Computed values

COH on the mixed nitrogen/titanium-terminated TiN (100) surface
functional: rev-vdW-DF2
shortest C-N distance (adsorbate C, surface N): 1.37 Å
shortest C-Ti distance (adsorbate C, surface Ti): 2.23 Å
d_C–O of the adsorbed species: 1.43 Å
d_O–H of the adsorbed species: 0.97 Å